Computed values

HSE06 gives Nb₃Au₂ in I4/mmm, tetragonal a formation energy of -0.19 eV atom⁻¹.
PET-MAD-S 1.6 (machine-learned potential) gives Ca₂Ag₃Au₃Ga₄ in Imm2, orthorhombic a formation energy of -0.40 eV atom⁻¹.
r2SCAN gives Pb₃SrNb₂O₉ in P-3m1, trigonal a formation energy of -2.29 eV atom⁻¹.
OFR2 gives NbZn in P4/mmm, tetragonal a formation energy of -0.11 eV atom⁻¹.
HSE06 predicts that ordered CdS₀.₅Se₀.₅ in Cm, monoclinic has a formation energy of -0.77 eV atom⁻¹.
PBEsol predicts that K₄Na₄SOSe₂ in I4mm, tetragonal has a formation energy of -1.06 eV atom⁻¹.
r2SCAN+rVV10 gives LiTlTiF6 in P312 a formation energy of -3.25 eV atom⁻¹.
MS2 predicts that TiRu₂Sb in P4/mmm, tetragonal has a formation energy of -0.47 eV atom⁻¹.